Formula  Symmetry  Theory  Result
Ag2RhV2Se6  P-1  r2SCAN shifted to the HSE06 gap  refractive index n at 29° from [010] (λ = 589 nm) 3.61; refractive index (589 nm, 14° from c) 3.63; refractive index for 589 nm light polarised at an angle of 47° to the a-axis 4.75
hexagonal GeK2O9Si3  P63/m  DFT-HSE06  theoretical bandgap energy 6.30 eV
trigonal Cs2F6U  P-3m1  r2SCAN+U  minimum U–F interatomic distance 2.19 Å; minimum Cs–F interatomic distance 3.05 Å
orthorhombic MnNb2Ta5  Pbam  DFT-r2SCAN  D(EF) 1.04 per eV per atom